Q: What does r2SCAN+rVV10 give for rhombohedral Tl<sub>4</sub>Y<sub>3</sub>NpS<sub>8</sub> in R-3m?
A: The hole mass (in the ab plane) is 1.4 m_e.

Task: estimate the r2SCAN+U result for tetragonal BaYNiO<sub>4</sub> in I4mm.
Answer: site moments (Ni) 1.19 μB

Task: estimate the r2SCAN+rVV10 result for rhombohedral K<sub>3</sub>Tl<sub>3</sub>CdI<sub>8</sub> in R-3m.
Answer: field gradient Vzz (Cd) -0.155 ×10²¹ V/m² and field gradient's asymmetry (Cd) 0.00

Task: estimate the r2SCAN+rVV10 result for BaAgPuTe3 in Cmcm.
Answer: effective density of valence states at 300 K 6.3e+18 per cm³, distance to the next valence band of its spin 0.28 eV and distance to the valence top of the other spin 0.62 eV

Q: What does r2SCAN give for rhombohedral Sr<sub>2</sub>Al<sub>3</sub>Ge in R-3m?
A: The states at the Fermi level per eV per atom of its element (Sr 4d) is 0.36, the states at the Fermi level per eV per atom of its element (Al 3p) is 0.35, the states at the Fermi level per eV per atom of its element (Ge 4s) is 0.017 and the states at the Fermi level per eV per atom of its element (Ge 4p) is 0.29.

Task: estimate the r2SCAN result for monoclinic SrAl<sub>2</sub>TiO<sub>6</sub> in C2/c.
Answer: hole mass (at 7° from the normal to the ab plane) 6.2 m_e, hole mass (at 7° from a) 12 m_e and hole mass (along b) 22 m_e

Q: What does HSE06 give for monoclinic Na<sub>2</sub>ScCrS<sub>4</sub> in P2/m?
A: The calculated least direct gap is 2.56 eV.

Q: What does r2SCAN give for triclinic Mn<sub>2</sub>Al<sub>3</sub> in P-1?
A: The electrons per atom (filled shells, Mn 3d) is 5.8, the band centre from the Fermi level (filled shells, Mn 3d) is -2.55 eV, the electrons per atom (filled shells, Al 3p) is 2.4 and the band centre from the Fermi level (filled shells, Al 3p) is -3.97 eV.